DFT results

r2SCAN run on MoCoB [Pnma] finished: ΔHf = -0.4 eV/atom
r2SCAN run on CuNb2HS4 [Pmma] finished: ΔHf = -0.9 eV/atom
HSE06 run on BaWO3F2 [Pmmn] finished: ΔHf = -2.8 eV/atom
r2SCAN+rVV10 run on ZrIr2CdBi2 [I-42d] finished: ΔHf = -0.3 eV/atom
r2SCAN run on BaPdF6 [R-3m] finished: ΔHf = -2.6 eV/atom
r2SCAN+U run on Na4SrFe3(PO4)4 [Pm] finished: ΔHf = -2.4 eV/atom
r2SCAN run on Hf5N2 [C2/c] finished: ΔHf = -1.2 eV/atom
r2SCAN+U run on Bi2CoMnO6 [R3] finished: ΔHf = -1.5 eV/atom
r2SCAN run on α-FeSi2 finished: ΔHf = -0.2 eV/atom; vs measured: formation enthalpy -0.269 eV/atom (tetragonal)
r2SCAN run on LaP3N6 [Pbca] finished: ΔHf = -0.9 eV/atom
r2SCAN run on HfTa3C4 [P-3m1] finished: ΔHf = -0.8 eV/atom
HSE06 run on CaScGaO4 [Pnma] finished: ΔHf = -2.9 eV/atom
r2SCAN run on MnF2 [Pa-3] finished: ΔHf = -2.9 eV/atom; vs measured: MnF2 (P42/mnm): formation enthalpy -189 kcal/mol (298 K)
PBEsol run on Sc10MoN11 [C2/m] finished: ΔHf = -1.9 eV/atom
r2SCAN run on AgPa3N4Se2 [R3m] finished: ΔHf = -1.7 eV/atom
r2SCAN run on BaCuScTe3 [Cmcm] finished: ΔHf = -1.4 eV/atom
r2SCAN+rVV10 run on Cd3SeS2 [Fdd2] finished: ΔHf = -0.8 eV/atom
r2SCAN+rVV10 run on (O2)SbF6 [C2/m] finished: ΔHf = -1.7 eV/atom
r2SCAN run on HfSnO4 [P2/c] finished: ΔHf = -2.8 eV/atom
r2SCAN run on CsW3Br3Cl4 [R3] finished: ΔHf = -1.1 eV/atom
r2SCAN run on ZnPt3O7 [P63] finished: ΔHf = -0.8 eV/atom
LDA run on La2AgSi3 [P-6m2] finished: ΔHf = -0.7 eV/atom
r2SCAN run on Ni2Ir [Cmcm] finished: ΔHf = 0.0 eV/atom
r2SCAN run on Mn5SiB2 [I4/mcm] finished: ΔHf = -0.3 eV/atom